LDA predicts that nonpolar orthorhombic Pbcn HfO2 co-doped with 3.12% Al on the cation sublattice and 1.56% H on the anion sublattice (stress-free, one quasi-random Hf31AlO63H cell) (remark: not checked against measurements) has a pseudocubic short-axis length of 4.878 angstrom, an intermediate pseudocubic lattice parameter of 5.130 angstrom and a longest pseudocubic axis of 5.626 angstrom.